Computed values

[HSE06] RbCrC2O6 in #148, Ge_C center, 1 of 8 replaced (remark: doubtful: two programs disagree under PBEsol): substitutional energy = 1.2 eV
[PBEsol] CsVSe3 in C2221, neutral Se vacancy (next to 2 V), 40-atom cell, from the pure elements: defect formation energy = 0.5 eV